{"formula": "WO2 (tungsten(IV) oxide)", "sg": "Fm-3m", "xc": "WC", "computed band gap [eV]": 0.00}